Crystal & Space group & Case & Theory & Remark & Effective mass of electrons [m_0] \\
\hline
LaBa2SbO6 & R-3 & ε_biax = -1.5% in the (0001) plane & GGA-PBEsol & - & 0.62 \\
C10H22 & P-1 & at 2 GPa & rVV10 & - & 0.78 \\
AgRuF6 & P-31c & - & r²SCAN & - & 3.53 \\
NaCu2InTiSe4 & P-42m & on the lattice of Cu2AgInTiSe4 & HSE & - & 0.88 \\
ordered Sn0.5Ge0.5S2 & P-42c & - & TASK & doubtful & 0.35 \\
LiCdSeH & R-3m & - & r²SCAN+rVV10 & - & 0.23 \\
PtHfSSe3 & Cm & - & rev-vdW-DF2 & - & 0.47 \\
AlHgSbS & R3m & - & TASK & - & 0.13 \\
MoCs3O3Br3 & R3 & - & r²SCAN & doubtful & 4.58 \\
Y2SrTe4 & P2/m & - & GGA-PBEsol & - & 0.34 \\
SbCl5 & P6_3/mmc & - & MS0 & - & 0.57 \\
cubic GaLaO3 & - & - & vdW-DF & - & 0.74 \\
VCu2NaS4 & P-42m & uniaxially strained by -1.2% along [110] & HSE & doubtful & 2.90 \\
VKCl6 & F-43m & uniaxially strained by +2% along [111] & GGA-PBEsol & doubtful & 1.57 \\
MgKPO4 & P2_1/c & - & r²SCAN & - & 0.52 \\
InAg2AsS4 & Ama2 & - & mBEEF & - & 0.77 \\
Cu2SrSiS4 & P-42c & at 6 GPa & GLLB-SC & - & 0.31 \\
SiH3BrClF & Pnma & - & HISS & - & 2.75 \\
PtNa2C6N6 & P-31m & - & HSE & - & 3.42 \\
brannerite-type V2ZnO6 & C2/m & +2% strain along [001], no Poisson relaxation & HSE & - & 1.59 \\
cubic CaSiO3 perovskite & Pm-3m & at 9 GPa & N12 & - & 0.44 \\
Al3Cu3SiSe8 & P-4 & - & MGGAC & doubtful & 0.44 \\
SrGe2I6 & C2/m & ε_biax = -1% in the (001) plane & r²SCAN & - & 0.47 \\
CuCN & P6mm & ε_biax = +2.4% in the (11-20) plane & GGA-PBEsol & - & 0.33 \\
SrTeWO6 & P3 & same cell size and shape as BaTeWO6 & mTASK & doubtful & 2.74 \\
ZrMgLi2SeS3 & Pm & - & TASK & - & 0.47 \\
LiSeAsS & Cm & ε_biax = +1% in the (100) plane & GAM & - & 0.18 \\
GeAsSe & Pnna & +2.25% (001) biaxial strain, out-of-plane dimension fixed & rev-vdW-DF2 & - & 0.30 \\
Mg2CdZn2Se5 & I-4m2 & +1.2% uniaxial strain along [100] & GGA-PBEsol & - & 0.12 \\
ZrS3 & P2_1/m & under +2.25% shear between [001] and [010] & r²SCAN+D3(BJ) & - & 0.80 \\
CdTeO4 & Pmn21 & - & r²SCAN & - & 0.29 \\
HfScNO2 & I2_12_12_1 & - & TM & - & 0.61 \\